antifluorite potassium hexabromoosmate, S replacing Br, with 16.7% sulfur; DFT-PBEsol; D(E) averaged from about 0.4 eV below to about 0.4 eV above EF 0.532 states/eV per atom
Zr6RhAl2 (P-62m); vdW-DF-cx; D(E) averaged from about 0.4 eV below to about 0.4 eV above EF 1.035 states/eV per atom
Chevrel-phase Mo6KS8; DFT (LDA); D(E) averaged from about 0.4 eV below to about 0.4 eV above EF 0.588 states/eV per atom
monoclinic WTa5C6 (C2/m), Si replacing C (next to 4 Ta and 2 W), site fraction 1/18; DFT-PBEsol; D(E) averaged from about 0.4 eV below to about 0.4 eV above EF 0.364 states/eV per atom
monoclinic CoZrSi (P21/m); DFT-PBEsol (remark: doubtful: the average over energy may be far from the value at the Fermi level itself, and can even change the other way); D(E) averaged from about 0.4 eV below to about 0.4 eV above EF 0.722 states/eV per atom
monoclinic Sn3Ge4 (C2/m); r2SCAN+SOC; D(E) averaged from about 0.4 eV below to about 0.4 eV above EF 0.048 states/eV per atom
tetragonal Al3Zr12Hf (P4/mmm), neutral antisite Hf on the Al sublattice (site 1 of 2), 32-atom host supercell; DFT-HSE06; D(E) averaged from about 0.4 eV below to about 0.4 eV above EF 0.840 states/eV per atom
orthorhombic VTi2Ge6 (C222), neutral Ge vacancy (next to 5 Ge, 4 Ti and 1 V), 36-atom host supercell; DFT-PBEsol; D(E) averaged from about 0.4 eV below to about 0.4 eV above EF 0.524 states/eV per atom